1. bare MgO(100), surface Mg atom (bonded to 5 O, and to N of the adsorbate; level with the adsorbate-free surface's top heavy atom) beside intact adsorbed trisilylamine, coverage 0.71 per nm²: PBEsol ΔSCF on r²SCAN+rVV10 geometries (remark: its lab check passed, but had no case like this; its calibration, in a metal, may not carry over; at best metastable, as a reacted form is lower) Mg 2p3/2 core-level binding energy (CLBE, from the surface's pre-adsorption vacuum level, aligned to one measured peak) 53.60 eV